Computed values

Q: What does r²SCAN give for K2SnSTe2 (space group P3m1) (remark: without LO-TO splitting)?
A: The highest zone-center phonon is 222 cm-1.